Computed values

r2SCAN predicts that Sr2Mg2Ni15 (space group R-3m) has a worst-axis resistivity scaling figure of merit ρ0 × λ of 17.1 ×10⁻¹⁶ Ω m² and a current spin polarization of 56 %.
r2SCAN gives SrAu4Ga8Si (space group P4mm) a reflectivity for light of wavelength 450 nm of 65 %, a reflectivity for light of wavelength 550 nm of 60 %, a reflectivity for light of wavelength 633 nm of 59 % and a reflectivity for light of wavelength 650 nm of 59 %.